Calculated properties

As4 Co4 K3 in I$\bar{4}$3m, #217 | DFT-r2SCAN | compression modulus 47 GPa
B2 Be1 O14 Si3 Sr4 in P1, #1 | DFT-r2SCAN | net magnetization 0.0 μB/atom
LaTe3S in P4/nmm | r2SCAN+rVV10 | energy relative to the most stable decomposition products 31 meV atom⁻¹ | density of states at the Fermi level 0.28 per eV per atom
Cr4SiB4 in Immm | DFT-r2SCAN | E$_{form}$ -0.4 eV atom⁻¹